We ran DFT-PBE on the (1 0 0) surface plane of CdMg5O6 [C2/m] (4.6 Å thick film) and found that its average distance from each atom to its closest neighbor is 2.035 Å, its z_max − z_min of the slab's atomic positions is 3.343 Å and its shortest interatomic distance is 2.006 Å.
We ran DFT-PBEsol on a thin (110)-oriented layer of FePt (about 8 Å thick, with ruthenium in place of the outermost iron) and found that its net spin moment is 0.82 μ_B/atom.
When a neutral Zn monovacancy (next to 1 S and 3 Se) in SSe2Zn3 [P3m1] (supercell of 24 atoms) is calculated with DFT-PBE (remark: doubtful: the moment doesn't fit the electron count, so bands are partly filled on this k-mesh), the total spin magnetic moment of the cell is 0.595 μB and the largest single-site spin moment (m_max) is 0.080 μB.
We ran DFT-PBE on a neutral Au antisite on the Ag site in AgAu [P-6m2] (supercell of 36 atoms) and found that its mean outward relaxation of the nearest neighbours around the defect is 0.003 Å and its maximum host-atom displacement is 0.006 Å.
We ran DFT-PBE on the (1 0 0) surface plane of rutile-type O2Si (14.8 Å thick film) and found that its γ_surf is 0.98 J/m^2. Measurements on O2Si (amorphous) find a mean surface energy of 0.26 J/m² (siloxane (Si-O-Si) surface).
When the (10-10) surface plane of MgZn2-type Al2Hf (13.5 Å thick film) is calculated with DFT (r2SCAN), the γ_surf is 1.85 J/m^2.
We ran DFT-PBEsol on the (1 1 1) surface plane of cubic Ag2O [Pn-3m] (5.4 Å thick film) and found that its average distance from each atom to its closest neighbor is 2.046 Å, its z_max − z_min of the slab's atomic positions is 4.180 Å and its shortest interatomic distance is 2.018 Å.
When the (0 1 0) surface plane of GeN2OSi [Cm] (6.0 Å thick film) is calculated with r²SCAN+rVV10, the electron affinity is 4.45 eV.